Formula, Case, Method, Remark, Result
amorphous In-Zn oxide (In:Zn = 1:1), "In atom (bonded to 5 O; 3.12 Å from the defect) at an O vacancy with one H 4.1 Å away (charge -1; as H on metal; the missing O was bonded to 2 In and 2 Zn; the metals nearest to the vacant site are Zn at 1.6 Å, In at 1.8 Å, In at 2.5 Å, In at 3.1 Å and Zn at 3.3 Å)", HSE06 on r2SCAN geometries, "such values missed their lab check, which had only other elements; a learned potential made the glass; metals trap two of the electrons, and in HSE06 such forms are almost never as stable as charge +1", indium-115 quadrupolar coupling C_Q 265 MHz
amorphous In-Ga-Zn-O (In:Ga:Zn = 2:1:3), "In atom (bonded to 5 O at 2.06 to 2.21 Å), quenched sample no. 7, free of defects", r2SCAN with semicore states, "such values missed their lab check, which had only other elements; a learned potential made the glass; the sign means little, as η is near 1", indium-115 quadrupolar coupling C_Q 224 MHz
amorphous In-Ga-Zn-O (In:Ga:Zn = 10:1:1), "In atom (bonded to 5 O; to 6 O without the defect; 2.66 Å from the defect) at an O vacancy (charge +2; the missing O was bonded to 4 In; nearest metals In at 2.1 Å, In at 2.4 Å, In at 2.4 Å, In at 2.7 Å and In at 3.6 Å)", HSE06 on r2SCAN geometries, "such values missed their lab check, which had only other elements; a learned potential made the glass", indium-115 quadrupolar coupling C_Q -325 MHz
amorphous In-Ga-Zn-O (In:Ga:Zn = 3:2:1), "In atom (bonded to 5 O; 3.88 Å from the defect) at an O vacancy (charge 0; the missing O was bonded to 4 In; nearest metals In at 1.7 Å, In at 2.1 Å, In at 2.1 Å, In at 2.3 Å and Ga at 3.3 Å)", DFT-r2SCAN, "such values missed their lab check, which had only other elements; a learned potential made the glass", indium-115 quadrupolar coupling C_Q 263 MHz; EFG asymmetry parameter η 0.56
amorphous In-Zn-O with In:Zn = 1:2, "In atom (with a share of the trapped electrons; neighbours O at 2.16, 2.17, 2.22 and 2.34 Å; nearest metal Zn at 2.80 Å; 1.85 Å from the defect) at an O vacancy holding one H (charge -1; as H on metal; the missing O was bonded to 2 In and 2 Zn; nearest metals In at 1.9 Å, Zn at 2.1 Å, Zn at 2.1 Å, In at 2.2 Å and Zn at 3.5 Å)", DFT-r2SCAN, "such values missed their lab check, which had only other elements; a learned potential made the glass; it may ionize in a larger cell; metals trap two of the electrons, and in HSE06 such forms are almost never as stable as charge +1", indium-115 quadrupolar coupling C_Q 173 MHz; EFG asymmetry parameter η 0.55
amorphous In-Ga-Zn-O (In:Ga:Zn = 1:4:1), "In atom (bonded to 6 O; 3.64 Å from the defect) at an O vacancy (charge +2; the missing O was bonded to 2 Ga and 1 Zn; nearest metals Zn at 2.0 Å, Ga at 2.4 Å, Ga at 3.0 Å, Zn at 3.5 Å and In at 3.6 Å)", HSE06 on r2SCAN geometries, "such values missed their lab check, which had only other elements; a learned potential made the glass", indium-115 quadrupolar coupling C_Q -131 MHz
amorphous In-Ga-Zn-O (In:Ga:Zn = 4:2:3), "In atom (bonded to 6 O; 3.71 Å from the defect) at an O vacancy with one H 3.5 Å away (charge -1; as H on metal; the missing O was bonded to 3 In and 1 Zn; the metals nearest to the vacant site are In at 1.9 Å, In at 2.2 Å, In at 2.2 Å, In at 2.4 Å and Zn at 2.9 Å)", LAK on r2SCAN geometries, "such values missed their lab check, which had only other elements; a learned potential made the glass; it may ionize in a larger cell; metals trap two of the electrons, and in HSE06 such forms are almost never as stable as charge +1", indium-115 quadrupolar coupling C_Q 62 MHz
amorphous In-Ga-Zn-O (In:Ga:Zn = 3:1:1), "In atom (with a share of the trapped electrons; neighbours O at 2.14, 2.18, 2.22 and 2.23 Å; nearest metal Ga at 2.60 Å; 2.26 Å from the defect) at an O vacancy holding one H (charge -1; as H on metal; the missing O was bonded to 3 In and 1 Zn; nearest metals In at 2.0 Å, Zn at 2.2 Å, In at 2.3 Å, In at 2.3 Å and Ga at 3.0 Å)", HSE06 on r2SCAN geometries, "such values missed their lab check, which had only other elements; a learned potential made the glass; it may ionize in a larger cell; metals trap two of the electrons, and in HSE06 such forms are almost never as stable as charge +1; includes a lasting rearrangement of the glass", indium-115 quadrupolar coupling C_Q -268 MHz; EFG asymmetry parameter η 0.11
amorphous In-Ga-Zn-O (In:Ga:Zn = 2:1:1), "In atom (bonded to 5 O and 1 H; to 6 O without the defect; 2.02 Å from the defect) at an O vacancy with one H 2.6 Å away (charge -1; as H on metal; the missing O was bonded to 1 In, 1 Ga and 2 Zn; the metals nearest to the vacant site are Ga at 1.6 Å, In at 1.7 Å, Zn at 2.2 Å, Zn at 2.3 Å and Zn at 3.6 Å)", HSE06 on r2SCAN geometries, "such values missed their lab check, which had only other elements; a learned potential made the glass; metals trap two of the electrons, and in HSE06 such forms are almost never as stable as charge +1; the sign means little, as η is near 1", indium-115 quadrupolar coupling C_Q 196 MHz
amorphous In-Zn-O with In:Zn = 2:1, "In atom (bonded to 5 O; 2.98 Å from the defect) at an O vacancy (charge +2; the missing O was bonded to 2 In and 1 Zn; nearest metals In at 2.4 Å, Zn at 2.6 Å, In at 2.8 Å, In at 3.0 Å and In at 3.1 Å)", HSE06 on r2SCAN geometries, "such values missed their lab check, which had only other elements; a learned potential made the glass", indium-115 quadrupolar coupling C_Q 155 MHz
amorphous In-Ga oxide (In:Ga = 1:5), "In atom (bonded to 5 O at 2.01 to 2.23 Å), defect-free, quenched sample 5", LAK on r2SCAN geometries, "such values missed their lab check, which had only other elements; a learned potential made the glass", indium-115 quadrupolar coupling C_Q -270 MHz
amorphous In-Ga oxide (In:Ga = 1:2), "In atom (bonded to 6 O; 3.95 Å from the defect) at interstitial H (charge +1; as a hydroxyl; nearest metals Ga at 2.4 Å, Ga at 2.5 Å, In at 3.0 Å, Ga at 3.2 Å and Ga at 3.3 Å)", LAK on r2SCAN geometries, "such values missed their lab check, which had only other elements; a learned potential made the glass; includes a lasting rearrangement of the glass", indium-115 quadrupolar coupling C_Q 135 MHz
amorphous In-Ga-Zn oxide (In:Ga:Zn = 1:3:2), "In atom (bonded to 4 O; to 5 O without the defect; 2.30 Å from the defect) at an O vacancy (charge +2; the missing O was bonded to 2 In, 1 Ga and 1 Zn; nearest metals Zn at 2.2 Å, In at 2.3 Å, In at 2.3 Å, Ga at 2.9 Å and Ga at 3.2 Å)", DFT-r2SCAN, "such values missed their lab check, which had only other elements; a learned potential made the glass; the sign means little, as η is near 1", indium-115 quadrupolar coupling C_Q 262 MHz; EFG asymmetry parameter η 0.95
amorphous In-Ga-Zn-O (In:Ga:Zn = 2:1:2), "In atom (neighbours O at 2.10, 2.10, 2.15, 2.27, 2.34 and 2.34 Å; nearest metal Zn at 2.89 Å; 3.76 Å from the defect) at interstitial H (charge +1; as a hydroxyl; nearest metals Zn at 2.5 Å, Ga at 2.5 Å, Zn at 2.5 Å, In at 2.7 Å and In at 2.7 Å)", DFT-r2SCAN, "such values missed their lab check, which had only other elements; a learned potential made the glass; includes a lasting rearrangement of the glass", indium-115 quadrupolar coupling C_Q -275 MHz; EFG asymmetry parameter η 0.60
amorphous In-Ga-O with In:Ga = 3:1, "In atom (bonded to 6 O; 3.74 Å from the defect) at interstitial H (charge -1; as H on metal; nearest metals In at 1.7 Å, In at 2.1 Å, In at 2.9 Å, Ga at 3.0 Å and In at 3.6 Å)", HSE06 on r2SCAN geometries, "such values missed their lab check, which had only other elements; a learned potential made the glass; usually not the lowest form at this charge; includes a lasting rearrangement of the glass", indium-115 quadrupolar coupling C_Q -253 MHz
amorphous In-Zn-O with In:Zn = 1:5, "In atom (bonded to 5 O at 2.10 to 2.19 Å), quenched sample no. 4, free of defects", r2SCAN with semicore states, "such values missed their lab check, which had only other elements; a learned potential made the glass", indium-115 quadrupolar coupling C_Q 142 MHz
amorphous In-Ga-Zn-O (In:Ga:Zn = 3:1:2), "In atom (bonded to 5 O; 3.86 Å from the defect) at an O vacancy holding two H (charge 0; as two H on metals; the missing O was bonded to 4 In; nearest metals In at 2.1 Å, In at 2.2 Å, In at 2.5 Å, In at 2.5 Å and Ga at 3.6 Å)", HSE06 on r2SCAN geometries, "such values missed their lab check, which had only other elements; a learned potential made the glass", indium-115 quadrupolar coupling C_Q -193 MHz
amorphous In-Ga-Zn-O (In:Ga:Zn = 2:3:1), "In atom (bonded to 5 O; to 6 O without the defect; 3.02 Å from the defect) at interstitial H (charge -1; as a hydroxyl; nearest metals Zn at 2.3 Å, Zn at 2.4 Å, In at 2.6 Å, Ga at 2.6 Å and Ga at 2.7 Å)", DFT-r2SCAN, "such values missed their lab check, which had only other elements; a learned potential made the glass; metals trap two of the electrons, and in HSE06 such forms are almost never as stable as charge +1; includes a lasting rearrangement of the glass", indium-115 quadrupolar coupling C_Q 207 MHz; EFG asymmetry parameter η 0.10
amorphous In-Ga-Zn-O (In:Ga:Zn = 4:1:1), "In atom (bonded to 5 O; 2.66 Å from the defect) at interstitial H (charge -1; as a hydroxyl; nearest metals Ga at 2.4 Å, In at 2.7 Å, In at 2.7 Å, In at 2.9 Å and In at 3.1 Å)", HSE06 on r2SCAN geometries, "such values missed their lab check, which had only other elements; a learned potential made the glass; metals trap two of the electrons, and in HSE06 such forms are almost never as stable as charge +1; includes a lasting rearrangement of the glass", indium-115 quadrupolar coupling C_Q 394 MHz
amorphous In-Ga-Zn oxide (In:Ga:Zn = 5:1:6), "In atom (with a share of the trapped electrons; neighbours O at 2.12, 2.15 and 2.20 Å; nearest metal Zn at 2.60 Å; 1.27 Å from the defect) at an O vacancy (charge 0; the missing O was bonded to 1 In and 2 Zn; nearest metals In at 1.3 Å, Zn at 1.7 Å, Zn at 2.7 Å, Zn at 2.8 Å and Zn at 3.2 Å)", HSE06 on r2SCAN geometries, "such values missed their lab check, which had only other elements; a learned potential made the glass; includes a lasting rearrangement of the glass", indium-115 quadrupolar coupling C_Q -326 MHz; EFG asymmetry parameter η 0.44
amorphous In-Ga-O with In:Ga = 2:1, "In atom (bonded to 5 O; 3.74 Å from the defect) (the lower in coupling of 2 such) at an O vacancy holding two H (charge 0; as two H on metals; the missing O was bonded to 2 In and 1 Ga; nearest metals Ga at 1.9 Å, In at 2.0 Å, In at 2.1 Å, In at 3.4 Å and In at 3.8 Å)", DFT-r2SCAN, "such values missed their lab check, which had only other elements; a learned potential made the glass; the structure isn't a minimum in HSE06; includes a lasting rearrangement of the glass", indium-115 quadrupolar coupling C_Q -363 MHz; EFG asymmetry parameter η 0.60
amorphous In-Ga-Zn oxide (In:Ga:Zn = 5:1:3), "In atom (bonded to 5 O; to 6 O without the defect; 3.72 Å from the defect) at interstitial H (charge -1; as a hydroxyl; nearest metals Zn at 2.3 Å, In at 2.6 Å, Ga at 2.8 Å, In at 2.9 Å and Zn at 3.0 Å)", DFT-r2SCAN, "such values missed their lab check, which had only other elements; a learned potential made the glass; it may ionize in a larger cell; metals trap two of the electrons, and in HSE06 such forms are almost never as stable as charge +1", indium-115 quadrupolar coupling C_Q -281 MHz; EFG asymmetry parameter η 0.54
amorphous In-Zn-O with In:Zn = 5:1, "In atom (bonded to 6 O; 2.73 Å from the defect) at interstitial H (charge +1; as a hydroxyl; nearest metals Zn at 2.4 Å, In at 2.6 Å, In at 2.7 Å, In at 2.8 Å and Zn at 2.8 Å)", DFT-r2SCAN, "such values missed their lab check, which had only other elements; a learned potential made the glass", indium-115 quadrupolar coupling C_Q -238 MHz; EFG asymmetry parameter η 0.50
glassy InGaZnO₄, "In atom (bonded to 5 O; to 6 O without the defect; 3.03 Å from the defect) at an O vacancy with one H 3.5 Å away (charge -1; as H on metal; the missing O was bonded to 3 In and 1 Zn; the metals nearest to the vacant site are Zn at 1.5 Å, Zn at 1.7 Å, Zn at 1.8 Å, Zn at 2.4 Å and Zn at 3.2 Å)", LAK on r2SCAN geometries, "such values missed their lab check, which had only other elements; a learned potential made the glass; metals trap two of the electrons, and in HSE06 such forms are almost never as stable as charge +1; includes a lasting rearrangement of the glass", indium-115 quadrupolar coupling C_Q -249 MHz